When vacancy-ordered double perovskite rubidium hafnium chloride (Fm-3m) is calculated with PBE, the ΔEf is -2.05 eV per atom. When a neutral Al-site vacancy in orthorhombic Al1 As2 In2 N1 (Imm2) (30-atom supercell) is calculated with LDA, the DOS near EF (about ±0.4 eV) is 0.334 states/eV per atom. When Pd on the Ni site in tetragonal Fe-Co-Ni compound Fe3Co2Ni (P4/mmm) (site fraction 1/4) is calculated with PBE, the substitution energy is 0.12 eV. We ran PBEsol on the neutral F self-interstitial in rutile-type vanadium(II) fluoride (+0.5% biaxial (001) strain, 24-atom supercell, F-rich conditions) and found that its E_f is -3.14 eV. When the (100) surface of Pb2SnSe2Te (Imm2) (8.7 Å film) is calculated with r2SCAN, the IP is 4.55 eV. We ran PBEsol on rhombohedral CsLuS2 (cesium lutetium sulfide) (R-3m) and found that its C44 is 28.99 GPa, its isotropic Poisson ratio (VRH) is 0.240, its longitudinal sound velocity vl (polycrystalline) is 3.885 km s⁻¹, its transverse wave speed cT in a polycrystalline solid is 2.271 km s⁻¹ and its ΘD (elastic) is 250.8 K. When orthorhombic Ba1 Ca1 O12 Sr2 Zr4 (Imm2) is calculated with PBEsol (remark: doubtful: the cell and its end members may not have kept one structure), the energy of mixing ΔE_mix (reference states: BaSrZr2O6 and CaSrZr2O6, both in space group Amm2) is 3.157 meV per atom. We ran PBEsol on a neutral N-site vacancy (site 3 of 4) in monoclinic Al5InN6 (aluminum indium nitride) (P2/m) (supercell size: 24 atoms, reference: pure elements) and found that its E_f is 4.17 eV.